{"compound": "La(001) bonded to Ti-terminated Ti2SnC(0001)", "method": "r2SCAN+rVV10", "remark": "this method failed its lab check", "W_sep [J/m^2]": 2.43, "W_adh (upper limit 2 × metal surface energy) [J/m^2]": 1.68, "contact angle (CA) [deg]": 0}
{"compound": "P2_1/c La2Si2O7(011)/F-43m ZnSe(110) heterointerface", "method": "r2SCAN+rVV10 with HSE06 band edges", "valence band offset of La2Si2O7 with respect to ZnSe [eV]": -1.99, "conduction band offset of La2Si2O7 with respect to ZnSe [eV]": 2.62}